Simulation summary

* Ce1 N2 Yb1 [#166]: r2SCAN theoretical density 9.36 g/cm³, energy above the convex hull of competing phases 7 meV per atom, E_coh 5.57 eV atom⁻¹, DOS at the Fermi level 0.97 per eV per atom
* H1 I2 Y1 [#156]: r2SCAN+D4 magnetic moment per atom 0.00 μB per atom
* Cs1 O2 Y1 [#122]: r2SCAN theoretical density 4.45 g/cm³, energy above the convex hull of competing phases 69 meV per atom
* Ba2 Hf1 O4 [#139]: r2SCAN mean atomic volume 16.7 Å^3/atom
* PbScO2F [P4/mmm]: r2SCAN magnetic moment per atom 0.00 μB per atom
* Hg2 Pb1 Pd5 [#123]: r2SCAN E_f -0.26 eV atom⁻¹
* F7 P1 Sr1 [#2]: r2SCAN magnetic moment per atom 0.00 μB per atom
* Br1 K3 S1 [#221]: an independent-particle absorption spectrum (r2SCAN+rVV10, shifted to HSE06's gap) E(α = 1 μm⁻¹) 2.69 eV, ε_∞ (IPA) 2.62, polarization anisotropy of the absorption onset 0.00 eV, calculated absorption onset relative to the band gap 0.03 eV
* rock-salt yttrium monosulfide: linear response in PBEsol dimensionless e-ph coupling constant 0.59
* H2 Lu1 Na3 O8 Si2 [#15]: r2SCAN magnetic moment per atom 0.00 μB per atom
* Na2Be2AsP [Pmmn]: r2SCAN theoretical density 2.63 g/cm³, energy above the convex hull of competing phases 3 meV per atom, E_coh 3.23 eV atom⁻¹
* Sr2GaSn [Amm2], wavelength: 633, thickness: 10: r2SCAN, from the optical spectrum plasma frequency of the conduction electrons 2.17 eV
* Cu3 Li2 Lu4 Y1 [#123]: r2SCAN magnetic moment per atom 0.00 μB per atom
* Cl1 Rh1 Se1 [#12]: r2SCAN+rVV10 E_f -0.75 eV atom⁻¹
* Ac1 H1 O1 [#62]: the Bethe-Salpeter equation (on r2SCAN's bands) BSE-calculated electron–hole binding energy of the lowest-lying spin-singlet exciton 0.518 eV, ΔE_ST 192.7 meV
* Br2 F5 Sb1 Sr1 [#2]: r2SCAN+rVV10 magnetic moment per atom 0.00 μB per atom